r2SCAN+U run on LiUF₄ (C2/c, no. 15) finished: calculated electronic band gap = 2.17 eV
DFT-r2SCAN run on Na₃PtH₄ (Cmcm, no. 63) finished: calculated electronic band gap = 0.00 eV
DFT-r2SCAN run on Pr3Os4Ge13 (Pm-3n) (remark: 4f levels left out) finished: calculated electronic band gap = 0.00 eV
DFT-r2SCAN run on CuSbF6 (P-31c) finished: calculated electronic band gap = 0.00 eV
DFT-HSE06 run on GdLu(PO4)2 (I-4m2) finished: calculated electronic band gap = 7.87 eV
DFT-HSE06 run on Pt₃Rh₂Se₁₀ (P3̄m1, no. 164) finished: calculated electronic band gap = 0.00 eV
DFT-HSE06 run on KSrBiHfO6 (F-43m) finished: calculated electronic band gap = 3.24 eV
DFT-HSE06 run on Ni2Sb3As (Pm) finished: calculated electronic band gap = 0.00 eV
r2SCAN+rVV10 run on C₂₀H₁₄N₄O₄ (P1̄, no. 2) finished: calculated electronic band gap = 1.54 eV
r2SCAN+rVV10 run on Cs₂K₂HgAs₂ (R3̄m, no. 166) finished: calculated electronic band gap = 0.92 eV
DFT-HSE06 run on La₂CrNi₃As₄ (P4̄m2, no. 115) finished: calculated electronic band gap = 0.00 eV
DFT-HSE06 run on PtIn₆Bi₂ (P6̄2m, no. 189) finished: calculated electronic band gap = 0.00 eV
DFT-r2SCAN run on CaNi₄Sn₂ (I4/mcm, no. 140) finished: calculated electronic band gap = 0.00 eV
r2SCAN+U run on BaYCuFeO₅ (P4mm, no. 99) finished: calculated electronic band gap = 0.45 eV
DFT-r2SCAN run on ErNiSi₂ (Cmcm, no. 63) (remark: 4f levels left out) finished: calculated electronic band gap = 0.00 eV
DFT-r2SCAN run on Mg₃RhIn₂ (Cmmm, no. 65) finished: calculated electronic band gap = 0.00 eV